Calculated properties

Within r2SCAN, orthorhombic Ca$_{2}$Pd$_{4}$Ga$_{5}$ in Fmmm, #69 is found to have a ΔE$_{f}$ of -0.7 eV atom⁻¹.
monoclinic GeSeF in C2/m, #12 was studied in r2SCAN+rVV10, where its ΔE$_{f}$ equals -1.2 eV atom⁻¹.